Calculated properties

With r²SCAN, we obtain for KInP2S7 (space group C2) (remark: signs depend on the cell's orientation) a second-harmonic coefficient (d22) of -9.58 pm/V, a second-harmonic coefficient (d16) of -6.17 pm/V, a second-harmonic coefficient (d14) of -5.86 pm/V and a second-harmonic coefficient (d23) of 1.51 pm/V. With r²SCAN, we obtain for beta-Li3PO4 (space group Pmn21) (remark: signs depend on the cell's orientation) a second-harmonic coefficient (d33) of -0.25 pm/V, a second-harmonic coefficient (d32) of -0.15 pm/V and a second-harmonic coefficient (d31) of -0.06 pm/V. Calculations on BaAu2SiSe3S (space group P1) with r²SCAN (remark: signs depend on the cell's orientation) yield a second-harmonic coefficient (d12) of 11.4 pm/V, a second-harmonic coefficient (d13) of -9.73 pm/V, a second-harmonic coefficient (d16) of 3.92 pm/V, a second-harmonic coefficient (d32) of 3.79 pm/V, a second-harmonic coefficient (d33) of -2.44 pm/V and a second-harmonic coefficient (d23) of 1.57 pm/V. Calculations on LaCu2AlS4 (space group I222) with r²SCAN (remark: signs depend on the cell's orientation) yield a second-harmonic coefficient (d14) of 13.7 pm/V. Calculations on Ag2ZnSiO4 (space group I-4) with r²SCAN (remark: signs depend on the cell's orientation) yield a second-harmonic coefficient (d14) of -16.7 pm/V and a second-harmonic coefficient (d31) of -0.29 pm/V. With r²SCAN, we obtain for Na4Ga3Ge3O12Cl sodalite (remark: signs depend on the cell's orientation) a second-harmonic coefficient (d14) of 1.18 pm/V. Calculations on Cu4ZrS4 (space group I-42m) with r²SCAN (remark: signs depend on the cell's orientation) yield a second-harmonic coefficient (d14) of -68.4 pm/V. With r²SCAN, we obtain for BaAg2SnSeS3 (space group P1) (remark: signs depend on the cell's orientation) a second-harmonic coefficient (d31) of -1.86 pm/V, a second-harmonic coefficient (d14) of -1.83 pm/V, a second-harmonic coefficient (d16) of -0.63 pm/V and a second-harmonic coefficient (d33) of 0.49 pm/V. Calculations on LaBi5O9 (space group Cm) with r²SCAN (remark: signs depend on the cell's orientation) yield a second-harmonic coefficient (d12) of 11.5 pm/V, a second-harmonic coefficient (d11) of 11.5 pm/V, a second-harmonic coefficient (d13) of 11.2 pm/V, a second-harmonic coefficient (d33) of 5.26 pm/V, a second-harmonic coefficient (d31) of -2.37 pm/V and a second-harmonic coefficient (d32) of 1.41 pm/V. Calculations on MoTe2 (space group P-6m2) with r²SCAN (remark: signs depend on the cell's orientation) yield a second-harmonic coefficient (d22) of -6.80 pm/V. With r²SCAN, we obtain for benitoite-type BaZrSi3O9 (remark: signs depend on the cell's orientation) a second-harmonic coefficient (d22) of 0.51 pm/V. Calculations on CdGa4P4S (space group R3m) with r²SCAN (remark: signs depend on the cell's orientation) yield a second-harmonic coefficient (d33) of 51.7 pm/V, a second-harmonic coefficient (d22) of -32.6 pm/V and a second-harmonic coefficient (d31) of -23.0 pm/V.